Simulation summary

At the DFT-r2SCAN level, SrCu2F8 (I-4) shows an E_above_hull of 50 meV/atom, an energy of cohesion of 3.83 eV atom⁻¹ and a density of 4.27 g cm⁻³.

At the r2SCAN+rVV10 level, Tl5SbSe4Cl2 (Amm2) shows a 6s-projected electron count per Tl site in the occupied bands of 1.9, a VBM-referenced center of mass of the occupied Tl 6s partial DOS of -4.36 eV, a 6p-projected electron count per Tl site in the occupied bands of 0.9, a 5s-projected electron count per Sb site in the occupied bands of 1.4, a VBM-referenced center of mass of the occupied Sb 5s partial DOS of -10.39 eV and a 5p-projected electron count per Sb site in the occupied bands of 2.6.

At the DFT-r2SCAN level, YSc2PdO (P4/mmm) shows a reflectivity (450 nm) of 38 %, a reflectivity (550 nm) of 47 %, a reflectivity (633 nm) of 43 % and a reflectivity (650 nm) of 43 %.

According to DFT-r2SCAN, Cm2O2(SO4) (C2/c) has a shortest S–O distance of 1.47 Å and a minimum Cm–O interatomic distance of 2.32 Å.

According to r2SCAN+rVV10, Cs3K3GeI8 (R-3m) has an E_form of -1.42 eV atom⁻¹.

According to DFT-r2SCAN, Mg2HfSnN4 (P2/m) has a C44 of 107 GPa, a C55 of 106 GPa, a C66 of 149 GPa, a C15 of 37.8 GPa, a C25 of -40.0 GPa and a C35 of 0.1 GPa.

According to DFT-r2SCAN, Y3Ni6Ga2 (Im-3m) (remark: metallic, and in good metals electrons carry most of the heat) has an electronic contribution to the thermal conductivity at room temperature (Wiedemann–Franz law) of 7.4 W m-1 K-1, a Pugh ratio (K/G) of 1.95, a vl of 5.08 km/s, a transverse elastic wave velocity vt of 2.81 km/s, an average sound velocity of 3.13 km/s, a Debye temp. of 371 K and a minimum lattice contribution to the thermal conductivity of 0.95 W m-1 K-1.

At the DFT-r2SCAN level, TlNpTaO6 (Imma) shows a theoretical E_gap of 1.89 eV.

According to DFT-r2SCAN, MnAg5Au6 (Immm) has an E_form of -0.12 eV atom⁻¹.

According to DFT-r2SCAN, BaRh4O8 (R-3m) has a mean Ba Bader volume of 27.0 Å³, a mean Rh Bader volume of 11.9 Å³ and a mean O Bader volume of 13.1 Å³.

At the DFT-r2SCAN level, La2Zn5Si (Cmcm) shows a reflectivity (450 nm) of 56 %, a reflectivity (550 nm) of 55 %, a reflectivity (633 nm) of 55 % and a reflectivity (650 nm) of 55 %.

At the DFT-r2SCAN level, Pd2Cu2Au7 (Immm) shows an average imaginary part of the interband relative permittivity (800–2500 nm) of 20.

At the DFT-r2SCAN level, Ba2CaC6O6N6 (R-3) shows a 2p-projected electron count per N site in the occupied bands of 3.9 and a VBM-referenced center of mass of the occupied N 2p partial DOS of -2.87 eV.

According to DFT-r2SCAN, Y2ZrAl (Imm2) has a volume-specific absorption cross-section σ_abs/V of a small sphere in H₂O (400–700 nm) of 15 μm²/μm³ and a volume-specific absorption cross-section σ_abs/V of a small sphere in H₂O (700–1350 nm) of 5.5 μm²/μm³.

According to DFT-r2SCAN, LaIrSi (P2_13) has an average QTAIM charge of La of 1.57 e, an average QTAIM charge of Ir of -2.41 e and an average QTAIM charge of Si of 0.83 e.

According to r2SCAN+U, La2Ni2O5 (P4_2/m) has a theoretical E_gap of 1.91 eV.

At the DFT-HSE06 level, Ba2CdBr6 (P2_1/c) shows a theoretical E_gap of 4.65 eV.

According to DFT-r2SCAN, RbTlMgF4 (I4mm) has a shortest Mg–F distance of 1.97 Å, a shortest Tl–F distance of 2.85 Å and a shortest Rb–F distance of 2.86 Å.

According to DFT-r2SCAN, Zr4MoC5 (R-3m) has a shortest Mo–C distance of 2.24 Å and a shortest Zr–C distance of 2.33 Å.

At the DFT-r2SCAN level, NdMgCu4 (F-43m) shows an interband imaginary permittivity ε″ at 0.5 eV of 77, an interband imaginary permittivity ε″ at 0.75 eV of 64, an interband imaginary permittivity ε″ at 1 eV of 44, an interband imaginary permittivity ε″ at 1.25 eV of 35, an interband imaginary permittivity ε″ at 1.5 eV of 31 and an interband imaginary permittivity ε″ at 2 eV of 16.

At the r2SCAN+rVV10 level, Y6SnSe4 (Cmcm) shows an average QTAIM charge of Y of 1.50 e, an average QTAIM charge of Sn of -2.39 e and an average QTAIM charge of Se of -1.66 e.

According to r2SCAN+rVV10, RuBr4 (P2/m) has an average QTAIM charge of Ru of 1.05 e and an average QTAIM charge of Br of -0.26 e.

According to r2SCAN+rVV10, C18H10Cl2CuN4 (P-1) has a magnetic moment per atom of 0.00 μB per atom.

At the r2SCAN+U level, Cu3CoO6 (Cmmm) shows an interband imaginary permittivity ε″ at 3 eV of 8.7 and an interband imaginary permittivity ε″ at 5 eV of 2.9.

According to DFT-r2SCAN, Li2EuHfF8 (I-4) has a theoretical smallest direct gap of 0.87 eV and a theoretical band gap with SOC of 0.61 eV.

According to r2SCAN+rVV10 shifted to the HSE06 gap, TlAgMgSe2 (Cmme) has a long-wavelength limit of the optical refractive index n∞ of 2.66, an ε_inf of 7.06, a real refractive index (589 nm) of 2.98, a long-wavelength birefringence of 0.035, a 589 nm birefringence of 0.066 and a direct absorption edge (α = 1 μm⁻¹) of 2.11 eV.

At the DFT-r2SCAN level, IrPd4Pt4 (I4/mmm) shows an average QTAIM charge of Ir of 0.13 e, an average QTAIM charge of Pd of 0.10 e and an average QTAIM charge of Pt of -0.13 e.

At the DFT-r2SCAN level, YSc2ZrN4 (P2/m) shows a L* value of 40, a CIELAB a* of -8, a b* (CIELAB color) of -25 and a C*ab of 27.

At the DFT-r2SCAN level, Rh4PdPt2 (R-3m) shows a site-resolved magnetic moment (Pd) of 0.29 Bohr magnetons and a site-resolved magnetic moment (Pt) of 0.10 Bohr magnetons.

At the DFT-r2SCAN level, Sc4Cu2GaAl (R-3m) shows a Re(ε) at 633 nm of 1.3 and an imaginary part of the dielectric constant at a wavelength of 633 nm of 16.

According to DFT-r2SCAN, ZrIrIn2 (Cmcm) has a width of the hyperbolic frequency range of 0.00 eV and an average imaginary part of the interband relative permittivity (800–2500 nm) of 34.

According to DFT-r2SCAN, Tl3Cr2HfSe6 (C2/m) has a site-resolved magnetic moment (Cr) of 3.13 Bohr magnetons and a site-resolved magnetic moment (Hf) of 0.04 Bohr magnetons.